Calculated properties

Formula & Space group & Functional & Result & experimental value \\
\hline
body-centered cubic K & - & PBEsol & elastic modulus C44 2.90 GPa; Voigt-Reuss-Hill Poisson ratio ν_VRH 0.342 & C44 = 1.88 GPa (bcc, single crystal, 295 K, adiabatic), Poisson's ratio = 0.35 (bcc, polycrystal, derived from measured elastic moduli) \\
gallium aluminum nitride (Ga2Al3N5) & R3m, no. 160 & SevenNet-l3i5 (machine-learned potential) & elastic modulus C44 87.86 GPa & - \\
Co2NCl & P3m1 & PET-OMat-S (machine-learned potential) & elastic modulus C44 31.47 GPa; Voigt-Reuss-Hill Poisson ratio ν_VRH 0.346; polycrystalline longitudinal elastic wave velocity v_l 4.799 km s⁻¹; transverse acoustic velocity v_T in polycrystalline form 2.329 km s⁻¹; Debye temperature Θ_D from the average sound velocity 332.4 K & - \\
ruthenium phosphide (Ru2P) & Fm-3m, no. 225 & PBEsol & elastic modulus C44 34.29 GPa; Voigt-Reuss-Hill Poisson ratio ν_VRH 0.392; polycrystalline longitudinal elastic wave velocity v_l 6.161 km s⁻¹; transverse acoustic velocity v_T in polycrystalline form 2.599 km s⁻¹; Debye temperature Θ_D from the average sound velocity 364.9 K & - \\